Simulation summary

Task: estimate the HSE06 result for RbAuSe2S in No. 15.
Answer: computed minimum direct energy gap 2.31 eV, computed band-gap energy (incl. SOC) 2.09 eV and computed lowest direct bandgap including spin-orbit interaction 2.27 eV

Q: What does HSE06 give for CsErP2O7 in No. 14 (remark: 4f levels left out)?
A: The computed band gap is 7.0 eV.

Task: estimate the r2SCAN result for Sc4PdZn2Ga in No. 166.
Answer: ε2 at 0.5 eV excluding the intraband (Drude) term 73, ε2 at 0.75 eV excluding the intraband (Drude) term 27, ε2 at 1 eV excluding the intraband (Drude) term 16, ε2 at 1.25 eV excluding the intraband (Drude) term 14, ε2 at 1.5 eV excluding the intraband (Drude) term 14 and ε2 at 2 eV excluding the intraband (Drude) term 15

Task: estimate the r2SCAN result for NbCoPt6 in No. 12.
Answer: DOS at EF with SOC 0.68 per eV per atom and spin-orbit-corrected cohesive energy E_coh 5.62 eV/atom

Task: estimate the r2SCAN result for Co2NiPtN in P4/mmm.
Answer: shortest Co–N bond length 1.89 Å, shortest Ni–N bond length 1.92 Å and shortest Ni–Pt bond length 2.67 Å

Task: estimate the r2SCAN+rVV10 result for LiLaIn2Cl6 in No. 12.
Answer: ΔE(VB1–VB2) 0.00 eV

Q: What does r2SCAN give for HfZr2AgN in P4/mmm?
A: The real part of the dielectric function at 633 nm is 3.5 and the ε″(633 nm) is 21.

Task: estimate the r2SCAN result for NiRuIr in No. 44.
Answer: main component Vzz of the EFG tensor at Ni -1.71 ×10²¹ V/m², η of the EFG at Ni 0.56, magnitude of CQ(Ni) 6.71 MHz, highest-frequency Ni NQR line 3.53 MHz, main component Vzz of the EFG tensor at Ru -2.10 ×10²¹ V/m² and η of the EFG at Ru 0.58

Task: estimate the r2SCAN result for Hf3S4 in Cmmm.
Answer: ε2 at 3 eV excluding the intraband (Drude) term 2.2 and ε2 at 5 eV excluding the intraband (Drude) term 4.5

Task: estimate the r2SCAN result for SrPdZn in No. 62.
Answer: ε2 at 3 eV excluding the intraband (Drude) term 7.2 and ε2 at 5 eV excluding the intraband (Drude) term 2.8

Q: What does r2SCAN give for Pt9In2Al in No. 123?
A: The 450 nm reflectance is 63 %, the 550 nm reflectance is 67 %, the 633 nm reflectance is 62 % and the 650 nm reflectance is 61 %.

Q: What does r2SCAN give for Mg4InGa2 in R-3m?
A: The ε2 at 3 eV excluding the intraband (Drude) term is 11 and the ε2 at 5 eV excluding the intraband (Drude) term is 1.6.